Computed values

Calculations on a 2D sheet of Tl4HF3 with PBE (remark: doubtful: the cell and its end members may not have kept one structure) yield an E_mix (reference: TlF and TlH sheets of the same type) of 4.751 meV atom⁻¹.
Calculations on In4Ga4As4BiSb3 (R3m) with PET-OMat-S (machine-learned potential) yield a formation energy of -0.17 eV/atom.
Calculations on a 2D sheet of GeBi2Se2Te2 (R3m, No. 160) (1-layer) with rev-vdW-DF2 yield a mean nearest-neighbour (NN) spacing of 2.939 angstrom, a distance between the outermost atomic planes of 10.95 angstrom and a unit-cell parameter a of 4.194 angstrom.
With PBE, we obtain for the Sb(Si) defect (site 1 of 2) in Pt6TiSi2 (P3, No. 143) (1-in-6 replacement) a DOS near E_F (about ±0.4 eV) of 0.286 states/eV per atom.